Formula, Space group, System, Method, Remark, Formation energy E_f [eV]
HfSn2GeO8, Imm2, "neutral hafnium on the tin site (site 1 of 2), supercell size: 36 atoms, reference: pure elements", r2SCAN, doubtful, -6.07
ordered Sn0.75Si0.25O2, R-3, "neutral tin vacancy defect, supercell size: 24 atoms, reference: pure elements", MACE-MPA-0 (machine-learned potential), -, 9.54